Calculated properties

Crystal, Space group, Theory, Atomic volume [Å³/atom]
LiTcO4 (lithium pertechnetate), #227, r2SCAN, 13.4
Sc2OSe2, #139, r2SCAN, 22.5